Calculated properties

- B2 NiGa: r2SCAN density of states N(E) averaged over approximately EF ± 0.4 eV 0.431 states/eV per atom